First-principles data

1. gas-phase dissociative ionization e⁻ + Mo(PhEt)(CO)2 → Mo(CO)2⁺ + PhEt + 2 e⁻, PhEt: ethylbenzene: r²SCAN-D4//ωB97X-D3(BJ) (remark: not checked against measurements) thermochemical threshold energy at 0 K 10.26 eV
2. TMS-functionalized α-cristobalite SiO2(101) with 2.4 O-TMS and 2.4 OH per nm², Cl atom (bonded to Ta; Cl-Ta 2.26 Å) of intact adsorbed TaCl5, θ = 0.61 nm⁻²: PBEsol ΔSCF on r²SCAN+rVV10 geometries (remark: not checked against measurements; one of several forms of this termination) core-level Cl 2p3/2 binding-energy shift (relative to Cl bonded to Ta in gaseous TaCl5, 2.27 Å from its heavy neighbour) -1.64 eV
3. the reaction TiBr4* + H* → TiBr3* + HBr* on Si-terminated TiSi(210) (axes b < c < a): optB88-vdW//rev-vdW-DF2 (remark: this method puts whole depositions too far uphill) reaction energy (each species adsorbed separately) 1.02 eV
4. O vacancy near the amorphous HfO2/amorphous InGaZnO4 interface, 1.5 Å into the amorphous HfO2 from interface 2, total charge +1, reaction: H in the O vacancy → the vacancy + H on a nearby anion: r²SCAN + transition-state theory with a kT/h prefactor (remark: one path at one site in one model; not checked against measurements) log10 of the zero-point-corrected forward rate per second (at 125 °C) 0.9, log10 of the zero-point-corrected forward rate per second (at 400 °C) 6.0, log10 of the zero-point-corrected reverse rate per second (at 125 °C) 5.2, log10 of the zero-point-corrected reverse rate per second (at 400 °C) 8.6
5. SiH2F2* on Si-terminated TaSi2(10-12): detailed balance with unit sticking on rev-vdW-DF2 (remark: this method missed its lab check on binding energies) log10 of the desorption rate constant in s⁻¹ (200 °C) 8.8, log10 of the desorption rate constant in s⁻¹ (300 °C) 10.2, log10 of the desorption rate constant in s⁻¹ (400 °C) 11.2
6. a-InGaZnO4 (cooling rate 270 K/ps), Ga atom (bonded to 4 O; 3.16 Å from the defect) at an O vacancy holding two H (charge +2; as one H on metal and a hydroxyl; the missing O was bonded to 2 In, 1 Ga and 1 Zn; nearest metals Ga at 1.7 Å, Zn at 2.2 Å, In at 2.3 Å, In at 2.3 Å and In at 3.7 Å): LAK on r²SCAN geometries (remark: such values missed their lab check; a learned potential made the glass) quadrupole coupling C_Q of ⁷¹Ga -7.6 MHz
7. e + CFBr2I → I + CFBr2+ + 2e (dissociative ionization, gas phase): B2GP-PLYP-D3(BJ)//ωB97X-D3(BJ) (remark: this method's mean absolute error is over its lab check's limit) thermochemical threshold energy at 0 K 9.81 eV
8. cubic In2O3, Ca substitutional on In, charge 0, spin 1/2, on the In site with 6 O at a mean 2.18 Å, about C1 symmetry, nucleus: In with 6 O at 2.12 to 2.24 Å, 2.23 Å from the atom with the most spin: r²SCAN on HSE06 geometries (remark: a lower, rearranged state exists) quadrupole coupling eQVzz/h of ¹¹⁵In 163 MHz, net spin on the atom (in its Voronoi cell) -0.006 electrons
9. clean Mo(110), reaction [O]* + MoCl5 → Cl* + [O]MoCl4 at a full inhibitor layer of butanoic acid (bound by nPrCOOH → C4H7O* + O* + ½ H2; 3.9 per nm²), cell footprint 1.54 nm², gas pressure set to 10 Pa: transition-state theory on r²SCAN+rVV10 (remark: not checked against measurements; the adsorbed precursor is ionized, so this holds only at about one per cell; with estimated vibrations) Arrhenius activation energy of the reaction from the adsorbed state (400 °C) 0.66 eV, log10 of the prefactor of the reaction from the adsorbed state in s⁻¹ (400 °C) 12.0, log10 of the rate constant of the reaction from the adsorbed state in s⁻¹ (400 °C) 7.0
10. bond scission step SiCl3N(C(CH3)(NCH3))(CH3)* → SiCl2N(C(CH3)(NCH3))(CH3)* + Cl* on the Si termination of NiSi2(111): rev-vdW-DF2 (remark: the saddle is mainly another motion than the bond's breaking) Si-Cl distance in the transition state (breaking bond) 2.07 Å, magnitude of the transition state's imaginary frequency (rigid slab) 77 cm-1, net Bader charge on the adsorbate in the transition state -0.40 e, zero-point correction to the forward barrier -0.03 eV
11. clean Ru(0001) slab versus a β-Si3N4(0001) slab with mixed termination (6.0 OH + 6.0 NH per nm²), initial uptake of bis(ethylcyclopentadienyl)ruthenium after the inhibitor aniline (100 Pa; a layer with a one-molecule gap in each cell wherever it stays), precursor partial pressure 10 Pa: transition-state theory on optB88-vdW//r²SCAN+rVV10 (no better than guessing on published processes) (remark: r2SCAN+rVV10 missed its lab check on sticking probabilities; first steps on ideal surfaces, not a film's selectivity; the slab has a lower form; this approach missed its lab check on selectivity; uptake on Ru(0001) may be too high) log10 of the uptake rate on Ru(0001) over that on hydroxylated Si3N4 (150 °C) 19.1, log10 of the uptake rate on Ru(0001) over that on hydroxylated Si3N4 (250 °C) 15.2, log10 of the uptake rate on Ru(0001) over that on hydroxylated Si3N4 (350 °C) 12.5
12. CH3NCH2(ads) on the mixed Mo–Si termination of tetragonal MoSi2(110): rev-vdW-DF2 (remark: this method missed its lab check) adsorption energy (negative if bound) -2.15 eV, formation energy (against CH4(g), NH3(g) and H2(g)) 0.96 eV
13. clean Cu(111), ordered monolayer of the amine C10H6F17N (R-NH2 → RNH2*, R = 1H,1H,2H,2H-perfluorodecyl), 3.04 molecules/nm², 1 per cell: rev-vdW-DF2 number of gauche bonds in the tails 0 per cell, mean number of bonds to the surface 1 per molecule, bond length from the molecule's N to the surface's Cu 2.15 Å
14. monoclinic Hf0.5Zr0.5O2, space group P21/c, with Al on 12.5% and Nb on 12.5% of cation sites, fully relaxed, single Hf12Zr12Al4Nb4O64 SQS: r²SCAN mean static permittivity (at fixed strain) 20.5, lowest principal static permittivity (at fixed strain) 17.1, middle principal static permittivity (at fixed strain) 21.2, highest principal static permittivity (at fixed strain) 23.2
15. diamond cubic Si (space group Fd-3m), interstitial Os, in its lowest form at each charge: HSE isotropic principal value of the elastic dipole (positive if it expands the crystal) (charge 0) 0.8 eV
16. clean Si(001)-(2×1) surface with a nearby C atom in the nearest equivalent top site without a bond to the reaction site, reaction BH3(g) → BH2* + H* (dissociative adsorption) at the two atoms of one dimer (bare Si and bare Si), 2.36 nm² surface cell: RPBE//r²SCAN+rVV10 (remark: not checked against measurements) adsorption energy before reaction (negative if bound) -1.67 eV, reaction energy (from the separated reactants to the product) -1.66 eV
17. intermediate in the aqueous cleavage of the Si-O bond of Si(OH)3-OB(OH)2 (a cluster model of borosilicate glass) by F⁻, 3 further explicit waters, etchant at 1 mol/L, associative path; at this point: adduct: B3LYP-D4/C-PCM Si-O distance (bond to the leaving group) 1.726 Å, Si-F distance (new bond) 1.757 Å, angle between the new bond and the bond to the leaving group 178 degrees
18. NHNH* → NHN* + H* on Ru(10-15): r²SCAN+rVV10//rev-vdW-DF2 (remark: the same calculation in rev-vdW-DF2 missed its lab check) activation barrier from the adsorbed reactant 1.04 eV, energy of the transition state relative to the gas-phase reactant -2.46 eV
19. SiF2Br2 → SiF2Br + Br (gas phase): PBE0-D3(BJ)//ωB97X-D3(BJ) (remark: not checked against measurements) bond dissociation energy at 0 K 4.00 eV
20. ferroelectric LiNbO3 (space group R3c), Hf on Nb's site, in the growth that favours it most, with chemical potentials relative to the elements of -9.21 eV for Hf and -7.72 eV for Nb: r²SCAN with HSE06 band edges + a polaron self-interaction correction (remark: not checked against measurements) formation energy with Fermi level at valence band top (charge 0) 2.10 eV
21. SiH3(NMe2) adsorbed on fluorinated monoclinic ZrO2(-111), with 18.0 F per nm², coverage 0.75 per nm², intact: rev-vdW-DF2//r²SCAN+rVV10 (remark: not checked against measurements; the surface is metastable, as it has a lower form; a bond of the surface opens) adsorption energy (negative if bound) -0.60 eV
22. monoclinic HfO2(010) between TiN(001) electrodes with 3.7 more O per nm², Al on N's site (2.4 Å into the monoclinic HfO2(010) from the electrode's outer plane; nearest its centre are Al at 0.0 Å, O at 1.8 Å and O at 1.9 Å) in a stack: PBEsol on r²SCAN geometries (remark: atoms' shifts narrowly missed their lab check; one small model of the interface; includes a wider rearrangement of the stack; atoms move off their sites) initial-state O 1s binding-energy shift caused by the defect (one atom 1.8 Å from the defect's centre) -0.31 eV, initial-state O 1s binding-energy shift caused by the defect (one atom 1.9 Å from the defect's centre, the 3rd highest in value of 3 sorts there) 0.48 eV, initial-state O 1s binding-energy shift caused by the defect (one atom 1.9 Å from the defect's centre, the 2nd highest in value of 3 sorts there) 0.57 eV, initial-state O 1s binding-energy shift caused by the defect (one atom 1.9 Å from the defect's centre, the highest in value of 3 sorts there) 0.68 eV, initial-state O 1s binding-energy shift caused by the defect (one atom 2.0 Å from the defect's centre) 0.50 eV, initial-state Hf 4f binding-energy shift caused by the defect (one atom 3.0 Å from the defect's centre, the lower in value of 2 sorts there) 0.19 eV
23. gas-phase reaction InCl2(NiPr2) → InHCl2 + iPrN=CMe2: ωB97M-V//PBE0-D3(BJ) (remark: not checked against measurements) activation enthalpy at 298 K (one step) 136.6 kJ/mol, Gibbs energy of activation at 298 K and 1 bar (one step) 141 kJ/mol, Gibbs energy of activation at 500 K and 1 bar (one step) 142 kJ/mol, Gibbs energy of activation at 700 K and 1 bar (one step) 143 kJ/mol
24. zincblende GaAs (space group F-43m), As vacancy, spin state with total moment 0 μB for defect charge +3 and 1 μB for defect charge +2: DD-r²SCAN (remark: one charge is never the lowest (negative U); such values missed their lab check) emission width at 0 K (electron capture at charge +3) 0.13 eV